DFT results

- Ba2MgIn3 (Cm), at p = 2 GPa: rev-vdW-DF2 D(E) averaged from about 0.2 eV below to about 0.2 eV above E_F 0.531 states/eV per atom
- LaBiV2O8 (I-4m2): GGA-PBEsol theoretical VBM–CBM gap 3.0 eV